compound	space group	system	method	remark	result
rock-salt RbH	Fm-3m	H vacancy	r2SCAN+rVV10 with HSE06 band edges	-	(+1/0) CTL above the VBM 2.40 eV; (+1/0) CTL below the CBM 1.51 eV
SnGeO4	Cmmm	Al on Sn's site	r2SCAN with HSE06 band edges	further charges may be stable	(0/-1) CTL above the VBM 1.06 eV; (0/-1) CTL below the CBM 1.91 eV
anatase TiO2	I41/amd	Al on Ti's site next to Y on Ti's site	DFT (r2SCAN)	-	(0/-2) CTL above the VBM 0.47 eV
Ag2Al2Se3S	#5	missing aluminum atom	hybrid DFT (HSE06)	-	(+3/+2) CTL above the VBM 0.10 eV; (+3/+2) CTL below the CBM 2.40 eV; (0/-1) CTL above the VBM 0.83 eV; (0/-1) CTL below the CBM 1.67 eV; (-1/-2) CTL above the VBM 1.55 eV; (-1/-2) CTL below the CBM 0.95 eV
Y3AlO6	#36	interstitial hydrogen	r2SCAN with HSE06 band edges	-	(+1/-1) CTL above the VBM 3.46 eV; (+1/-1) CTL below the CBM 2.61 eV
beta-Ga2O3	-	calcium-lithium pair (Ca_Ga–Li_Ga)	PBE0	-	(0/-1) CTL above the VBM 2.03 eV; (-1/-2) CTL above the VBM 2.58 eV; (-2/-3) CTL above the VBM 2.99 eV
wittichenite (BiCu3S3)	-	sulfur interstitial	DD-RSH-CAM	further charges may be stable	(0/-2) CTL above the VBM 1.67 eV; (0/-2) CTL below the CBM 0.37 eV
tetragonal MgF2	-	magnesium interstitial	DD-RSH-CAM	further charges may be stable	(+2/0) CTL above the VBM 11.62 eV; (+2/0) CTL below the CBM 2.62 eV
Cd8Te7Se	F-43m	interstitial Te	r2SCAN+rVV10 with HSE06 band edges	-	(+1/0) CTL above the VBM 0.28 eV; (+1/0) CTL below the CBM 1.11 eV
HgGa4P4Se	R3m	P vacancy, site 3a at 0 0 0.05	r2SCAN with HSE06 band edges	further charges may be stable	(+1/0) CTL above the VBM 0.41 eV; (+1/0) CTL below the CBM 1.22 eV; (0/-1) CTL above the VBM 0.99 eV; (0/-1) CTL below the CBM 0.64 eV; (-1/-2) CTL above the VBM 1.45 eV; (-1/-2) CTL below the CBM 0.18 eV
ordered In0.5Ga0.5N	#26	nitrogen-on-gallium antisite defect	hybrid DFT (HSE06)	-	(+1/0) CTL above the VBM 1.08 eV; (+1/0) CTL below the CBM 0.50 eV
hafnon (HfSiO4)	-	interstitial nitrogen	hybrid DFT (HSE06)	-	(+5/+3) CTL above the VBM 0.37 eV; (+5/+3) CTL below the CBM 6.87 eV; (0/-1) CTL above the VBM 3.07 eV; (0/-1) CTL below the CBM 4.17 eV; (-1/-3) CTL above the VBM 4.84 eV; (-1/-3) CTL below the CBM 2.39 eV
GaAl2P3	Cc	P vacancy, site 4a at 0.37 0.42 0.13	DD-RSH-CAM	further charges may be stable	(+3/+1) CTL above the VBM 0.46 eV; (+3/+1) CTL below the CBM 1.98 eV; (+1/-1) CTL above the VBM 1.55 eV; (+1/-1) CTL below the CBM 0.89 eV
AlN	-	oxygen-scandium pair (O_N–Sc_Al)	PBE0	-	(+1/0) CTL above the VBM 5.19 eV; (0/-1) CTL above the VBM 5.53 eV
SiS2-type BeI2	-	gallium incorporated on the beryllium sublattice	r2SCAN+rVV10 with HSE06 band edges	-	(+1/0) CTL above the VBM 2.11 eV; (+1/0) CTL below the CBM 2.67 eV; (0/-1) CTL above the VBM 2.33 eV; (0/-1) CTL below the CBM 2.45 eV
Li3HoSb2	P-3m1	Li on Ho's site	r2SCAN with HSE06 band edges	further charges may be stable; 4f levels left out	(0/-1) CTL above the VBM 0.01 eV; (0/-1) CTL below the CBM 0.13 eV; (-1/-2) CTL above the VBM 0.02 eV; (-1/-2) CTL below the CBM 0.12 eV
HgCd2Se3	#9	interstitial hydrogen	DD-RSH-CAM	-	(+1/0) CTL above the VBM 1.27 eV; (+1/0) CTL below the CBM 0.00 eV
chalcopyrite BeSnP2	-	missing phosphorus atom	r2SCAN with HSE06 band edges	-	(+1/0) CTL above the VBM 0.67 eV; (+1/0) CTL below the CBM 0.97 eV; (0/-1) CTL above the VBM 1.17 eV; (0/-1) CTL below the CBM 0.47 eV
PbB4O7	#31	carbon incorporated on the oxygen sublattice, on the 4b lattice site at 0.22, 0.87, 0.32	r2SCAN with HSE06 band edges	further charges may be stable	(-1/-2) CTL above the VBM 3.60 eV; (-1/-2) CTL below the CBM 2.03 eV
YScO3	#62	zirconium incorporated on the yttrium sublattice	hybrid DFT (HSE06)	-	(-2/-3) CTL above the VBM 6.01 eV; (-2/-3) CTL below the CBM 0.32 eV
rock-salt BaTe	Fm-3m	Y on Ba's site	r2SCAN+rVV10 with HSE06 band edges	-	(+1/0) CTL above the VBM 2.26 eV; (+1/0) CTL below the CBM 0.04 eV
monazite-type LaVO4	-	nitrogen incorporated on the oxygen sublattice, site multiplicity 4, Wyckoff letter e, coordinates 0.34 0.61 0.02	hybrid DFT (HSE06)	further charges may be stable	(+3/+1) CTL above the VBM 1.93 eV; (+3/+1) CTL below the CBM 3.22 eV; (+1/-1) CTL above the VBM 2.23 eV; (+1/-1) CTL below the CBM 2.92 eV
wollastonite-2M (CaSiO3)	-	lithium incorporated on the calcium sublattice, site multiplicity 4, Wyckoff letter e, coordinates 0.03 0.12 0.25	DD-RSH-CAM	further charges may be stable	(0/-1) CTL above the VBM 2.88 eV; (0/-1) CTL below the CBM 6.24 eV
ordered Mg0.75Zn0.25Te	#215	aluminum incorporated on the magnesium sublattice	DD-RSH-CAM	-	(+1/-1) CTL above the VBM 2.97 eV; (+1/-1) CTL below the CBM 0.50 eV
Dy2OS2	Pnma	O vacancy	hybrid DFT (HSE06)	further charges may be stable; 4f levels left out	(+2/+1) CTL above the VBM 2.02 eV; (+2/+1) CTL below the CBM 1.11 eV; (+1/0) CTL above the VBM 2.70 eV; (+1/0) CTL below the CBM 0.43 eV
rutile GeO2	-	missing germanium atom	hybrid DFT (HSE06)	v_Ge can rearrange into a lower defect	(-2/-3) CTL above the VBM 1.83 eV; (-2/-3) CTL below the CBM 1.91 eV
Zn2SiO4	#122	chlorine incorporated on the oxygen sublattice	hybrid DFT (HSE06)	-	(+1/0) CTL above the VBM 4.67 eV; (+1/0) CTL below the CBM 0.06 eV
PrErH2Cl4	P-6m2	Zr on Pr's site	hybrid DFT (HSE06)	4f levels left out	(+1/0) CTL above the VBM 3.58 eV; (+1/0) CTL below the CBM 1.42 eV
CsTmZnTe3	#63	missing cesium atom	DD-RSH-CAM	4f levels left out	(0/-1) CTL above the VBM 0.05 eV; (0/-1) CTL below the CBM 2.41 eV
In3AlO6	R-3	In vacancy	r2SCAN with HSE06 band edges	-	(-2/-3) CTL above the VBM 2.17 eV; (-2/-3) CTL below the CBM 1.17 eV
bixbyite In2O3	Ia-3	N on O's site next to a vacancy of In	hybrid DFT (HSE06)	-	(+4/+2) CTL above the VBM 1.02 eV; (+4/+2) CTL below the CBM 1.59 eV; (+2/0) CTL above the VBM 2.38 eV; (+2/0) CTL below the CBM 0.22 eV
La3ZnAlS7	P63	Al on Zn's site	hybrid DFT (HSE06)	-	(+1/0) CTL above the VBM 2.38 eV; (+1/0) CTL below the CBM 0.93 eV; (0/-1) CTL above the VBM 2.60 eV; (0/-1) CTL below the CBM 0.71 eV